Calculated properties

- CsBiF4 in Cmc21: HSE06 with spin-orbit coupling fraction of the CBM spin texture along a single axis (HSE06) 100 %, HSE06 spin-splitting energy ΔE at the CBM 109 meV, energy gap E$_g$ from the HSE06 hybrid functional with spin–orbit interaction 3.90 eV, uniaxial share of the spin texture around the valence band maximum, calculated with HSE06 100 %, valence-band-edge spin splitting calculated with HSE06 3 meV, Rashba parameter at the conduction band minimum (HSE06) 1.03 eV Å
- Cs$_3$Tl(TeO$_3$)$_2$ in P3m1, #156: HSE06 with spin-orbit coupling fraction of the CBM spin texture along a single axis (HSE06) 50 %, HSE06 spin-splitting energy ΔE at the CBM 16 meV, conduction-band Δ$_{SO}$ (HSE06+SOC) 0.657 eV, energy gap E$_g$ from the HSE06 hybrid functional with spin–orbit interaction 2.84 eV, uniaxial share of the spin texture around the valence band maximum, calculated with HSE06 50 %, valence-band-edge spin splitting calculated with HSE06 5 meV
- BiCd4O(BO3)3 in Cm: HSE06 with spin-orbit coupling fraction of the CBM spin texture along a single axis (HSE06) 95 %, HSE06 spin-splitting energy ΔE at the CBM 60 meV, energy gap E$_g$ from the HSE06 hybrid functional with spin–orbit interaction 3.31 eV, valence-band-edge spin splitting calculated with HSE06 15 meV, Rashba parameter at the conduction band minimum (HSE06) 0.68 eV Å, overall uniaxial spin fraction at the conduction band minimum in HSE06 82 %
- Sb$_2$TeSe$_2$ in P3m1, #156: HSE06 with spin-orbit coupling fraction of the CBM spin texture along a single axis (HSE06) 50 %, HSE06 spin-splitting energy ΔE at the CBM 282 meV, energy gap E$_g$ from the HSE06 hybrid functional with spin–orbit interaction 0.34 eV, uniaxial share of the spin texture around the valence band maximum, calculated with HSE06 50 %, valence-band-edge spin splitting calculated with HSE06 94 meV, Rashba parameter at the conduction band minimum (HSE06) 3.41 eV Å